Computed values

Calculations on HgO₂ in C2/m, no. 12 with r2SCAN+rVV10 yield a ⟨q_Bader⟩(Hg) of 1.04 e and a ⟨q_Bader⟩(O) of -0.52 e.
With r²SCAN, we obtain for Ti3Mn2Fe in P4/mmm a ⟨q_Bader⟩(Ti) of 1.14 e, a ⟨q_Bader⟩(Mn) of -1.07 e and a ⟨q_Bader⟩(Fe) of -1.28 e.
Calculations on La₄FeZn in C2/c, no. 15 with r²SCAN yield a ⟨q_Bader⟩(La) of 0.71 e, a ⟨q_Bader⟩(Fe) of -1.35 e and a ⟨q_Bader⟩(Zn) of -1.48 e.
With r²SCAN, we obtain for Sr₄Mg₆F₁₉ in I23, no. 197 a ⟨q_Bader⟩(Sr) of 1.72 e, a ⟨q_Bader⟩(Mg) of 1.78 e and a ⟨q_Bader⟩(F) of -0.92 e.
Calculations on Mg₈Pd₂In₃ in Cmmm, no. 65 with r²SCAN yield a ⟨q_Bader⟩(Mg) of 1.43 e, a ⟨q_Bader⟩(Pd) of -3.30 e and a ⟨q_Bader⟩(In) of -1.62 e.
Calculations on Y₂Ta₄Al₃C₃ in C2/c, no. 15 with r²SCAN yield a ⟨q_Bader⟩(Y) of 1.63 e, a ⟨q_Bader⟩(Ta) of 1.11 e, a ⟨q_Bader⟩(Al) of -0.57 e and a ⟨q_Bader⟩(C) of -1.99 e.
Calculations on Sc₆CuAu₅ in Cmmm, no. 65 with r²SCAN yield a ⟨q_Bader⟩(Sc) of 1.63 e, a ⟨q_Bader⟩(Cu) of -1.04 e and a ⟨q_Bader⟩(Au) of -1.75 e.
Calculations on Ti₄O₃N in Pm-3m, no. 221 with r²SCAN yield a ⟨q_Bader⟩(Ti) of 1.65 e, a ⟨q_Bader⟩(O) of -1.54 e and a ⟨q_Bader⟩(N) of -1.97 e.
Calculations on ordered RhGe₀.₅Si₀.₅ in Pmn2₁, no. 31 with r²SCAN yield a ⟨q_Bader⟩(Rh) of -0.59 e, a ⟨q_Bader⟩(Ge) of 0.39 e and a ⟨q_Bader⟩(Si) of 0.79 e.
With r2SCAN+rVV10, we obtain for Ba₇PdBi₂O₂ in I4/mmm, no. 139 a ⟨q_Bader⟩(Ba) of 1.23 e, a ⟨q_Bader⟩(Pd) of -1.92 e, a ⟨q_Bader⟩(Bi) of -1.85 e and a ⟨q_Bader⟩(O) of -1.48 e.
With r2SCAN+rVV10, we obtain for Au₂GaBr₆ in C2/c, no. 15 a ⟨q_Bader⟩(Au) of 0.37 e, a ⟨q_Bader⟩(Ga) of 1.39 e and a ⟨q_Bader⟩(Br) of -0.35 e.
Calculations on HgC₃NH₄Cl₂ in P-1, no. 2 with r2SCAN+rVV10 yield a ⟨q_Bader⟩(N) of -1.30 e, a ⟨q_Bader⟩(H) of 0.07 e, a ⟨q_Bader⟩(Hg) of 0.92 e, a ⟨q_Bader⟩(C) of 0.36 e and a ⟨q_Bader⟩(Cl) of -0.50 e.
With r²SCAN, we obtain for FePSe in Pmn21 a ⟨q_Bader⟩(Fe) of 0.55 e, a ⟨q_Bader⟩(P) of -0.16 e and a ⟨q_Bader⟩(Se) of -0.39 e.
Calculations on C₁₈H₁₃BrO₂S in P2₁, no. 4 with r2SCAN+rVV10 yield a ⟨q_Bader⟩(C) of 0.06 e, a ⟨q_Bader⟩(H) of 0.07 e, a ⟨q_Bader⟩(O) of -1.18 e, a ⟨q_Bader⟩(S) of 0.36 e and a ⟨q_Bader⟩(Br) of -0.06 e.
Calculations on PdAuZn₂ in Fm-3m, no. 225 with r²SCAN yield a ⟨q_Bader⟩(Pd) of -0.42 e, a ⟨q_Bader⟩(Au) of -0.70 e and a ⟨q_Bader⟩(Zn) of 0.56 e.
Calculations on V₂Rh₃Ir₃ in P-6m2, no. 187 with r²SCAN yield a ⟨q_Bader⟩(V) of 1.34 e, a ⟨q_Bader⟩(Rh) of -0.32 e and a ⟨q_Bader⟩(Ir) of -0.58 e.
With r²SCAN, we obtain for HfNb₂Zn₆ in R-3m, no. 166 a ⟨q_Bader⟩(Hf) of 1.40 e, a ⟨q_Bader⟩(Nb) of 0.82 e and a ⟨q_Bader⟩(Zn) of -0.51 e.
With r²SCAN, we obtain for Y₈GaAl₂ in C2/m, no. 12 a ⟨q_Bader⟩(Y) of 0.98 e, a ⟨q_Bader⟩(Ga) of -2.70 e and a ⟨q_Bader⟩(Al) of -2.58 e.
With r²SCAN, we obtain for Zr₃GaN in Cmcm, no. 63 a ⟨q_Bader⟩(Zr) of 1.25 e, a ⟨q_Bader⟩(Ga) of -1.77 e and a ⟨q_Bader⟩(N) of -1.97 e.
With r²SCAN, we obtain for Chevrel-phase DyMo₆S₈ a ⟨q_Bader⟩(Dy) of 2.01 e, a ⟨q_Bader⟩(Mo) of 0.98 e and a ⟨q_Bader⟩(S) of -0.99 e.
With r²SCAN, we obtain for YIn7 in Fm-3m a ⟨q_Bader⟩(Y) of 1.48 e and a ⟨q_Bader⟩(In) of -0.21 e.
Calculations on Ca3IrGa2 in Pnma with r²SCAN yield a ⟨q_Bader⟩(Ca) of 1.34 e, a ⟨q_Bader⟩(Ir) of -1.95 e and a ⟨q_Bader⟩(Ga) of -1.03 e.
With r²SCAN, we obtain for SrIrPd2Al4 in R-3m a ⟨q_Bader⟩(Sr) of 1.32 e, a ⟨q_Bader⟩(Ir) of -3.23 e, a ⟨q_Bader⟩(Pd) of -1.97 e and a ⟨q_Bader⟩(Al) of 1.46 e.
With r²SCAN, we obtain for BaCa2Zr2O7 in Imm2 a ⟨q_Bader⟩(Ba) of 1.60 e, a ⟨q_Bader⟩(Ca) of 1.53 e, a ⟨q_Bader⟩(Zr) of 2.62 e and a ⟨q_Bader⟩(O) of -1.41 e.